* bare monoclinic HfO2(-111), surface Hf atom (bonded to 6 O, and to O of the adsorbate; 1.3 Å below the adsorbate-free surface's top heavy atom) beside intact adsorbed MeOH, coverage 0.76 per nm²: r2SCAN ΔSCF on r2SCAN+rVV10 geometries (remark: its lab check passed, but had no case like this; its calibration, in a metal, may not carry over; less sure for a transition metal in a compound) core-level Hf 4f7/2 binding energy (from the vacuum level of the adsorbate-free surface, calibrated to one measured line) 21.65 eV
* bare α-Al2O3(0001), O atom (bonded to C, and to Al of the surface) of intact adsorbed HCOOH, coverage 0.73 per nm²: HSE06 ΔSCF on r2SCAN+rVV10 geometries (remark: at best metastable, as a reacted form is lower; less sure, as electrons probably drifted into a level that the hole pulls down) core-level O 1s binding energy (from the vacuum level of the adsorbate-free surface, calibrated to one measured line) 539.66 eV, core-level O 1s binding-energy shift (relative to the substrate's own line) 4.42 eV
* F-terminated Si0.5Ge0.5(100)-(2×1) surface with one F per dimer atom, etch step F(g) → F (on its neighbour Si), with none of the surface's bonds parted (the first reaction of F• near the Ge-Si back bond of (*Si)2(*SiF)GeF), at a site where one Si atom starts bonded to Si at 2.35, Ge at 2.39, Ge at 2.40, Ge at 2.40 Å, 1.22 nm² cell: r2SCAN+rVV10 (remark: its electronic state is in doubt; one random arrangement of the alloy) length of the new Si-F bond in the product 1.64 Å
* NF3 adsorbed on bare Si(100), with buckled dimers (p(2×2)), coverage 0.85 per nm², intact: HSE06-D3//r2SCAN+rVV10 (remark: the same calculation in r2SCAN+rVV10 missed its lab check; at best metastable, as a reacted form is lower in r2SCAN+rVV10) adsorption energy (negative if bound) -0.19 eV
* clean Mo(110) surface, S atom (in C4H9S; bonded to C, and to 3 Mo of the surface) of reacted BuSH (split into C4H9S (on Mo) and H (on Mo)), adsorbed at an areal density of 0.89/nm²: r2SCAN+rVV10 (remark: other products may be lower) bond length S-C 1.86 Å, shortest bond length S-Mo (to the surface) 2.41 Å, longest bond length S-Mo (to the surface) 2.47 Å, height above the adsorbate-free surface's top heavy atom 1.8 Å
* SnO2:F (P42/mnm, 3.12% of the O sublattice, [F] = 1.7×10²¹ cm⁻³), neutral dopants arranged periodically, fixed undoped r2SCAN cell, without spin-orbit interaction: LAK on r2SCAN geometries (remark: not checked against measurements) Fermi level above the conduction band edge (undoped host with as many electrons in jellium) 1.542 eV
* gas-phase reaction e + TiClBr3 → TiBr3 + Cl⁺ + 2e: ωB97M-V//ωB97X-D3(BJ) (remark: not checked against measurements) thermochemical threshold energy at 0 K 16.58 eV
* N dangling bond (backed by three Ga) near the interface of Si3N4 on GaN(1-100), 1.0 Å into the GaN from interface 2, total charge 0, reaction: N• + H2 → N-H + H: LC-ωPBE (remark: one path at one site in one model; not checked against measurements) energy of the final state relative to the neutral dangling bond alone and H2 in the gas -0.16 eV, reaction energy from separated reactants to separated products -0.29 eV
* Ag (metallic silver) (space group Fm-3m): r2SCAN + Boltzmann transport phonon-limited resistivity at 295 K 1.73 μΩ cm, phonon-limited resistivity at 373 K 2.21 μΩ cm, phonon-limited resistivity at 673 K 4.02 μΩ cm
* the gas-phase oxidative addition RhCl3 + HI → RhHCl3I: r2SCAN-D4 on a saddle from the learned potential OrbMol-v2 (remark: not checked against measurements; DFT didn't confirm this saddle; a ground state's spin is unsure) transition-state electronic energy relative to the separated reactants (triplet path) -61.3 kJ/mol
* reaction Ir(C2H4)2(Cp)* → Ir(cyclo[CCHCHCHCH])(C2H4)2* + H* on Ir(211): optB88-vdW//rev-vdW-DF2 (remark: the same calculation in rev-vdW-DF2 missed its lab check; it probably has a faster way to split; no saddle was found on the path) energy of the proposed path's top above the adsorbed reactant 0.56 eV, energy of the proposed path's top relative to the gas-phase reactant -2.95 eV
* electron-induced heterolytic cleavage IrO2Br2 → IrO2Br⁺ + Br⁻ in the gas phase: CCSD(T)//ωB97X-D3(BJ) (remark: not checked against measurements; some of this molecule's thresholds have a large triples correction) thermochemical threshold energy at 0 K 7.58 eV
* LuCuSn (space group P63/mmc), r2SCAN structure: hybrid DFT (HSE06) product ρλ of resistivity and mean free path (constant mean free path, along a) 22.5 ×10⁻¹⁶ Ω m², product ρλ of resistivity and mean free path (constant mean free path, along c) 36.9 ×10⁻¹⁶ Ω m², product ρλ of resistivity and mean free path (constant mean free path, from the conductivity's mean over directions) 25.8 ×10⁻¹⁶ Ω m²
* L12 Al3Sc(111) / 4 atomic planes of W2N (fcc metal with ordered N in half of its octahedral holes)(001) / L12 Al3Sc(111) junction, listed from the bottom up, matched at 3:5:3 surface cells, strained by up to 3.1%, close-packed rows parallel, the two leads twinned: r2SCAN + Landauer transport (remark: this method missed its lab check on sharp joins of pure metals; an idealized interface) specific resistance 4.55 fΩ m², mean electron reflection probability 71.1 %, Landauer conductance per area 0.1563 ×10¹⁵ S/m²
* an isolated pair of neutral In and Sb atoms, lowest electronic state found, classical scattering by the repulsive part of the potential, by centre-of-mass energy: scalar-relativistic CCSD(T) (remark: not checked against measurements) momentum-transfer cross section (at 100 eV) 5.44 Å²
* borophosphosilicate glass with three B and two P to 14 Si (modelled as Si28B6P4O75), reaction P-O + H2 → P-H + H-O of one molecule with one P-O bond, at one 1.56 Å bond picked as typical, with the attacked P bonded to 4 O, and the leaving O to 1 P and 1 Si at an angle of 143° to the bond: r2SCAN on r2SCAN+rVV10 geometries (remark: barely checked against measurements; the glass is a bond-switching model; other bonds change too; probably about 0.2 eV too low, to judge by coupled cluster on molecules; the highest of 2 saddles; the H passes by way of another atom; a higher saddle may lie on the way) transition-state energy (relative to the free gas and the empty glass) 2.27 eV, activation barrier (from the molecule's lowest state beside the bond) 1.89 eV
* α-PbO2-type TiO2 supercell of 8 formula units with 2 Ti replaced by Al and another 2 by Sb, stress-free C2/c cell, most stable atomic arrangement found: r2SCAN+rVV10 (remark: not checked against measurements; the α-PbO2-type cell's phonons weren't tested) mean bond length of Al 1.912 Å, effective coordination number of Al 5.9, mean bond length of Ti 1.950 Å, effective coordination number of Ti 5.8, mean bond length of Sb 1.983 Å, effective coordination number of Sb 6
* amorphous AlOF, reaction Al* + F* + SiI4(g) → AlI* + SiFI3(g) at a top Al atom (originally bonded to 4 F and 2 O), in a rebuilt form of the surface, 1.39 nm² cell: rev-vdW-DF2//r2SCAN+rVV10 (remark: not checked against measurements; one site of one small amorphous model) reaction energy of the ligand's uptake -0.14 eV
* monoclinic zirconium oxide, Nb_Zr, ground-state configuration in each charge state: hybrid DFT (HSE06) (remark: the supercell may bias an open shell's anisotropy; not checked against measurements) slope of the formation energy with tensile biaxial strain in the (001) plane (charge 0) 47 meV/%, slope of the formation energy with tensile strain under uniaxial stress along [100] (charge 0) 12 meV/%
* clean Ru(0001) surface, reaction Hf(MeCp)2Me(OMe) → C14H19HfO* + H* (by C-H scission; Hf(MeCp)2Me(OMe) = methoxo(methyl)bis(methylcyclopentadienyl)hafnium) at a full inhibitor layer of bis(dimethylamino)dimethylsilane (bound by SiMe2(NMe2)2 → SiC6H17N2* + ½ H2; 1.9 per nm²), 1.57 nm² surface unit cell, gas-phase pressure of 10 Pa: transition-state theory on r2SCAN+rVV10 (remark: not checked against measurements; assumes that the H is carried off; the inhibitors move aside, over an unknown barrier; with estimated vibrations) log10 of the net rate per site in s⁻¹, ignoring competing reactions (150 °C) -12.3, log10 of the net rate per site in s⁻¹, ignoring competing reactions (250 °C) -10.8, log10 of the net rate per site in s⁻¹, ignoring competing reactions (350 °C) -9.8
* V3Si (trivanadium silicide) (space group Pm-3n), randomly distributed V vacancies, 6.2 defects per 100 lattice sites, i.e. 8% of the V sublattice, static lattice, directionally averaged: r2SCAN + Kubo-Greenwood on PBEsol geometries (remark: not checked against measurements) residual resistivity 114 μΩ cm, residual resistivity per defect concentration 18 μΩ cm per % of sites
* T-phase (P42/nmc) Hf0.5Zr0.5O2 (112) film with 8 layers of metal ions and vacuum on both sides, indexed on a 3.6 × 3.6 × 5.2 Å cell, Hf and Zr in alternate planes, with 1 × (3 O replaced by 2 N) on each face per 37 Å² cell: LDA on r2SCAN+rVV10 geometries (remark: not checked against measurements; it may have no barrier to the lower form; only metastable) surface energy (mean of both faces, relative to the crystal and free NH3 and H2O at 0 K) 3.73 J/m², energy relative to the bulk monoclinic (P21/c) phase and free NH3 and H2O at 0 K 1151.6 meV per cation, magnitude of the difference between its faces' vacuum levels 0.07 eV
* 1T'-tantalum(IV) telluride (space group C2/m), r²SCAN geometry, b < c < a setting: r2SCAN+SOC + Boltzmann transport with a constant mean free path (remark: not checked against measurements; without dispersion, so weakly bound layers or chains may lie too far apart) transverse orbital magnetoresistance Δρ/ρ (averaged over three axes, with field times mean free path at 100 T nm) 2.8 %, transverse orbital magnetoresistance Δρ/ρ (averaged over three axes, with field times mean free path at 1000 T nm) 68 %, longitudinal orbital magnetoresistance Δρ/ρ (averaged over three axes, with field times mean free path at 100 T nm) 1.6 %, longitudinal orbital magnetoresistance Δρ/ρ (averaged over three axes, with field times mean free path at 1000 T nm) 28 %
* alpha-quartz silicon(IV) oxide, Fe_Si, chemical potentials referenced to the elemental phases: hybrid DFT (HSE06) (remark: a hybrid suits this metal reservoir poorly; not checked against measurements) formation energy with Fermi level in mid gap 4.81 eV, most stable charge with Fermi level in mid gap -1 e, formation energy with Fermi level at valence band top (charge +1) 5.93 eV, formation energy with Fermi level at valence band top (charge 0) 6.42 eV, formation energy with Fermi level at valence band top (charge -1) 8.71 eV, formation energy with Fermi level at valence band top (charge -2) 15.73 eV